Crystal  Symmetry  System  Functional  Remark  Result
CdZnSeTe  R3m  -2.4% biaxial strain in the (10-10) plane  PET-OMat-S (machine-learned potential)  -  strain energy 8.265 meV/atom; average of the two in-plane principal stresses (tension taken as positive) -1.895 GPa
CoAgAl  No. 107  ε_[001] = -0.8%, uniaxial  GGA-PBE  doubtful  DOS within ~0.2 eV of E$_F$ 0.489 states/eV per atom